## Ir7Ga (Fm-3m)
PET-MAD-S 1.6 (machine-learned potential) results
incompressibility: 271 GPa

## Ba3Ag3AlCd2Ge6 (F222)
PBEsol results
formation energy: -0.4 eV/atom

## Ti4InSiN2 (P-6m2)
r2SCAN+rVV10 results
calculated E_gap: 0.0 eV

## Fe5Co2Ni (R3m), +1.2% (0001) biaxial strain
PBEsol results
DOS within ~0.2 eV of EF: 1.069 states/eV per atom
spin polarization near the Fermi level: -62.12 %
largest single-site spin moment (m_max): 2.652 μ_B
E(ε) − E(0): 4.522 meV atom⁻¹
average in-plane stress (tensile positive): 5.285 GPa

## C2H12Ga2N2 (P2_1/c)
r2SCAN+D3(BJ) results
remark: doubtful
average electron effective mass: 1.14 mₑ

## Ti2Fe2RhPdAl2 (P-4m2)
PET-OMat-S (machine-learned potential) results
formation energy: -0.7 eV/atom

## NaAlSiS4 (I-4)
TPSS results
calculated E_gap: 4.3 eV

## PbHgS2 (P4/mmm)
LDA results
C13: 40.76 GPa
C33: 141.1 GPa
C44: 18.74 GPa
Hill-averaged Poisson ratio: 0.328
vL (polycrystal): 3.535 km/s
polycrystalline transverse sound velocity: 1.787 km/s